Simulation summary

Task: estimate the ωB97M-V//PBE0-D3(BJ) result for the gas-phase reaction Zr(NEtMe)4 + HF → ZrF(NEtMe)3 + HNEtMe (remark: not checked against measurements).
Answer: reaction enthalpy at 298 K -130.1 kJ/mol, Gibbs energy of reaction at 298 K and 1 bar -142 kJ/mol, Gibbs energy of reaction at 500 K and 1 bar -152 kJ/mol and Gibbs energy of reaction at 700 K and 1 bar -161 kJ/mol

Task: estimate the r2SCAN+rVV10 result for SrZrO₃ (perovskite) (coherently strained (111) film, biaxial ε∥ = +2%, P21/c symmetry, referred to pseudocubic axes with c ≥ b ≥ a) (remark: not checked against measurements).
Answer: lattice constant a 4.131 Å, lattice constant b 4.131 Å, lattice constant c 4.139 Å, volume per formula unit 70.57 Å³, mean bond angle at the anions that join octahedra 156.3 degrees and largest deviation of a cell angle from 90° 1.4 degrees

Q: What does vdW-DF2 give for butanal adsorbed on Mo(110), with half a layer of O in threefold hollows (2×1) (coverage 0.89 × 10¹⁴ cm⁻², molecular state) (remark: not checked against measurements)?
A: The adsorption energy (negative if bound) is -0.78 eV.

Task: estimate the ωB97X-D3(BJ) result for the reactant complex of the gas-phase oxidative addition RhCl(CO) + SiH2Cl2 → Rh(SiH2Cl)Cl2(CO) (triplet).
Answer: entropy at 298 K and 1 bar relative to the separated reactants -145.2 J/(mol K), Rh-Cl distance (additional bond between the two reactants) 2.76 Å, Rh-Cl Mayer bond order (additional bond between the two reactants) 0.22, total Hirshfeld charge on the first reactant's atoms -0.16 e and net spin population on the first reactant's atoms 1.87

Task: estimate the harmonic transition-state theory on rev-vdW-DF2 result for the reaction Ti(CH3)2Cp2* → Ti(CH3)2(Cp)* + (Cp)* on Si-terminated C54-TiSi2(111) (remark: this method missed its lab check on barriers; a much lower path may exist; DFT didn't follow the whole path).
Answer: log10 of the forward rate constant in s⁻¹ (200 °C) 1.8, log10 of the forward rate constant in s⁻¹ (300 °C) 3.8, log10 of the forward rate constant in s⁻¹ (400 °C) 5.2 and log10 of the reaction probability per collision from the gas (300 °C) -8.1

Q: What does HSE06 on r2SCAN+rVV10 geometries give for (Zn, V)-codoped AlN in the rocksalt structure (8.33% and 4.17% of cation sites, respectively) (no applied stress, one SQS realization with cell contents Al₄₂Zn₄V₂N₄₈) (remark: not checked against measurements)?
A: The highest filled level relative to the wurtzite phase's (aligned at the anions) is 0.79 eV and the lowest empty level relative to the wurtzite phase's (aligned at the anions) is -0.67 eV.

Task: estimate the r2SCAN+rVV10 result for t-phase Hf₀.₅Zr₀.₅O₂ (P42/nmc) with 6.25% Y (cation-site basis) and 1.56% compensating O vacancies (O-site basis) (lattice-matched to the polar phase's (001) plane under +3% biaxial strain, own minimum-energy orientation, cation disorder from a single Hf₁₅Zr₁₅Y₂O₆₃ SQS) (remark: this method missed its lab check; the tetragonal cell is distorted, and is tetragonal only on average).
Answer: mean static permittivity (at fixed strain) 28.6, static permittivity normal to the film (at fixed strain, with its fourfold axis in the film's plane) 28.5, lowest principal static permittivity (at fixed strain) 17.8, middle principal static permittivity (at fixed strain) 28.1 and highest principal static permittivity (at fixed strain) 40.0

Task: estimate the r2SCAN result for a Zn atom (bonded to 4 O; 2.97 Å from the defect) at interstitial H (charge -1; as a hydroxyl; nearest metals Zn at 2.4 Å, Ga at 2.5 Å, Zn at 3.0 Å, In at 3.2 Å and Ga at 3.3 Å) in a-In–Ga–Zn–O with cation ratio In:Ga:Zn = 4:2:3 (remark: such values missed their lab check; a learned potential made the glass; it may ionize in a larger cell; metals trap two of the electrons, and in HSE06 such forms are almost never as stable as charge +1; includes a lasting rearrangement of the glass).
Answer: quadrupole coupling C_Q of ⁶⁷Zn 31.0 MHz and field-gradient asymmetry η 0.30

Q: What does ωB97X-D3(BJ) give for gaseous AlMe2(nBu)⁻ (doublet, anion of: butyldimethylaluminium) (remark: the ion is at best metastable)?
A: The zero-point energy is 5.205 eV.

Q: What does r2SCAN+rVV10 give for MeCHO adsorbed on Si(100)-(2×1), with one Cl on each dimer atom (coverage 0.85 per nm², intact) (remark: not checked against measurements; at best metastable, as a reacted form is lower in r2SCAN+rVV10)?
A: The adsorption energy (negative if bound) is -0.22 eV.

Q: What does harmonic transition-state theory on RPBE//rev-vdW-DF2 give for the reaction CCN(a) → C2(a) + N(a) on δ-Ni₂Si(100), Ni termination, b < a < c axis convention?
A: The log10 of the forward rate constant in s⁻¹ (200 °C) is -9.6, the log10 of the forward rate constant in s⁻¹ (300 °C) is -5.7, the log10 of the forward rate constant in s⁻¹ (400 °C) is -3.0 and the log10 of the backward rate constant in s⁻¹ (300 °C, per site at unit coverages) is -2.2.

Q: What does rev-vdW-DF2 give for CH3CH2CH2C adsorbed on Ru(10-15)?
A: The shortest bond from adsorbate C to surface Ru is 2.13 Å, the shortest bond from adsorbate H to surface Ru is 2.02 Å, the longest C-C bond length within the adsorbate is 1.53 Å and the C-H bond length within the adsorbate is 1.14 Å.

Q: What does rev-vdW-DF2 give for Co on Mo's site beside a vacancy of S in free-standing monolayer 2H-MoS2 (remark: not checked against measurements)?
A: The binding energy (positive if they attract) (between neutral defects) is 1.92 eV.

Q: What does r2SCAN on r2SCAN+rVV10 geometries give for intact adsorbed HfCp(NMe2)3 on amorphous HfO₂ with a surface OH density of 6.7 nm⁻² (coverage = 0.84/nm2) (remark: one small patch, and a learned potential made the glass; at best metastable, as a reacted form is lower; a bond of the surface opens)?
A: The shift of the vacuum level by the adsorbate (relative to the adsorbate-free surface) is -0.22 eV.

Task: estimate the r2SCAN with HSE06 band edges result for potassium incorporated on the gallium sublattice (K_Ga) in rhombohedral ZnInGaO₄ (space group R3m, rhombohedral) (remark: a further charge may be stable).
Answer: highest stable charge 0.00 e and lowest stable charge -2 e

Task: estimate the PBEsol ΔSCF on r2SCAN+rVV10 geometries result for a C atom (bonded to 2 H, N and C; one of 2 alike) of intact adsorbed trimethyl(pyrrolidino)silane on clean (100) surface of TiN (coverage = 0.86/nm2) (remark: not checked against measurements; the hole is probably overscreened in this small cell).
Answer: core-level C 1s binding-energy shift (relative to C bonded to 2 H, N and C in gaseous SiMe3(NC4H8), after adding the adsorbate-free surface's work function) -1.18 eV

Q: What does rev-vdW-DF2 give for CH₂CCHCCH* on NiSi(010) (Ni/Si termination, cell with b < a < c)?
A: The shortest bond from adsorbate C to surface Si is 1.87 Å, the shortest bond from adsorbate C to surface Ni is 1.95 Å, the C-H bond length within the adsorbate is 1.10 Å and the longest C-C bond length within the adsorbate is 1.50 Å.

Task: estimate the harmonic transition-state theory on rev-vdW-DF2 result for the reaction of adsorbed Ti(CH₃)Cl₃ with adsorbed AlH₂ to give adsorbed Ti(CH₃)Cl₂ and adsorbed AlH₂Cl on Al-terminated γ-TiAl(110) (remark: this method missed its lab check on barriers).
Answer: log10 of the forward rate constant in s⁻¹ (200 °C, per site at unit coverages) 8.8, log10 of the forward rate constant in s⁻¹ (300 °C, per site at unit coverages) 9.5 and log10 of the forward rate constant in s⁻¹ (400 °C, per site at unit coverages) 10.0

Q: What does LC-ωPBE-D3(BJ)/SMD//B3LYP-D4 give for the aqueous cleavage of the Si-O bond of SiF3-OSO2OH (a cluster model of SiO2 in sulfuric acid) by HF (3 further explicit waters, etchant at 1 mol/L, associative path) (remark: this method missed its lab check; the change with temperature is unreliable)?
A: The log10 of the Eyring rate per bond in s⁻¹ (80 °C, 1 mol/L of etchant) is 9.6.

Task: estimate the transition-state theory on r2SCAN+rVV10 (no better than guessing on published processes) result for the initial uptake of dichlorobis(cyclopentadienyl)hafnium with no inhibitor on bare W(110) versus amorphous SiO2 with 4.1 OH per nm² (precursor at 10 Pa) (remark: this method missed its lab check on sticking probabilities; first steps on ideal surfaces, not a film's selectivity; one patch of a glass that a learned potential made; the limits are for a further step that takes 1 s or no time; the reference surface relaxed to a lower form; the slab has a lower form; this approach missed its lab check on selectivity; uptake on SiO2 may be too low; uptake on W(110) may be too high).
Answer: lower limit of log10 of the uptake rate on W(110) over that on SiO2 (150 °C) 0.0 and upper limit of log10 of the uptake rate on W(110) over that on SiO2 (150 °C) 2.0

Task: estimate the binary-encounter-Bethe (BEB) theory on Hartree-Fock orbitals with an ωB97M-V threshold result for gaseous FeH(CO)2 (name: dicarbonylhydridoiron) (remark: not checked against measurements; Hartree-Fock's electronic state may differ from DFT's; a ground state's spin is unsure).
Answer: total electron-impact ionization cross section at 8 eV 0.00971 Å², total electron-impact ionization cross section at 10 eV 0.195 Å², total electron-impact ionization cross section at 12 eV 0.556 Å², total electron-impact ionization cross section at 15 eV 1.20 Å², total electron-impact ionization cross section at 20 eV 2.44 Å² and total electron-impact ionization cross section at 30 eV 4.95 Å²

Q: What does HISS give for an O vacancy near the interface of amorphous Al2O3 on amorphous SiO2 (2.6 Å into the amorphous Al2O3 from interface 1, at a site bonded to 3 Al, Fermi level at the VBM of amorphous Al2O3, against O2 molecules) (remark: one site in one model; a nearby site is lower; a lower state of another sort isn't counted; not converged with the cell's size; a lower structure may be missing; not checked against measurements)?
A: The formation energy (charge +2) is -1.95 eV.

Task: estimate the r2SCAN-D4//PBE0-D3(BJ) result for the gas-phase reaction ZnCl(OSiMe3) → ZnCl + OSiMe3 (remark: not checked against measurements).
Answer: bond dissociation enthalpy at 298 K 402.9 kJ/mol

Task: estimate the HSE06 ΔSCF result for an O atom (bonded to 1 Si at 1.66 Å and 2 Hf at 2.06 to 2.32 Å; 2.9 Å from the defect's centre; 0.2 Å into the amorphous SiO2 from the interface) at interstitial O (charge -2; 0.6 Å into the amorphous SiO2 from the interface) in a stack of orthorhombic HfO₂(100) slab supported on non-crystalline SiO₂ (remark: atoms' shifts narrowly missed their lab check; one small model of the interface; includes this model's interface dipole).
Answer: core-level O 1s binding-energy shift (relative to the mean line inside the orthorhombic HfO2 without the defect) 0.64 eV

Task: estimate the ωB97M-V//PBE0-D3(BJ) result for the gas-phase reaction Mo((CH3)3CN)2(N(CH3)2)2 → Mo((CH3)3CN)2(N(CH3)2) + N(CH3)2 (remark: not checked against measurements).
Answer: reaction enthalpy at 298 K 300.7 kJ/mol

Task: estimate the HSE06 result for chlorine incorporated on the carbon sublattice (Cl_C) in zincblende SiC (global-minimum configuration found for each charge state) (remark: not checked against measurements).
Answer: transition level above valence band (+2/+1) 1.88 eV, pressure coefficient of the transition level's height above the valence band (+2/+1) 1 meV/GPa and pressure coefficient of the transition level's depth below the conduction band (+2/+1) -4 meV/GPa

Q: What does rev-vdW-DF2 give for WO₂F₂* → WO₂F* + F* on W(110) (remark: this method missed its lab check)?
A: The activation barrier from the adsorbed reactant is 0.78 eV and the energy of the transition state relative to the gas-phase reactant is -2.96 eV.

Q: What does PBEsol give for SrHfO₃ in the perovskite structure with 1 H_i and 1 Hf-site Y per 8 f.u. (lowest-energy configuration found, zero stress, space group P1, pseudocubic axes with a ≤ b ≤ c) (remark: not checked against measurements; includes local shifts around the defects)?
A: The mean polar displacement of Hf along a is 0.015 Å, the mean polar displacement of Hf along b is 0.007 Å and the mean polar displacement of Hf along c is 0.004 Å.

Task: estimate the HSE06 on r2SCAN+rVV10 geometries result for wurtzite AlN with Y on 50% of the cation sites (stress-free, one quasi-random Al24Y24N48 cell, lowest unconstrained path found for polarization reversal in 48 formula units).
Answer: calculated band gap (at the transition state) 3.15 eV

Task: estimate the r2SCAN result for sphalerite-type GaN with Sc occupying 50% of the cation sublattice (no applied stress, one SQS realization with cell contents Ga₂₄Sc₂₄N₄₈) (remark: not checked against measurements).
Answer: energy relative to the wurtzite phase 30.4 meV per formula unit

Q: What does r2SCAN-D4//ωB97X-D3(BJ) give for the reaction ZrH₂(g) + e⁻ → ZrH⁻(g) + H(g) (remark: not checked against measurements)?
A: The thermochemical threshold energy at 0 K is 2.26 eV.

Task: estimate the ωB97M-V//ωB97X-D3(BJ) result for the gas-phase dissociation IrMeCl2⁻ → IrCl2⁻ + CH3 (remark: not checked against measurements).
Answer: dissociation energy at 0 K 2.03 eV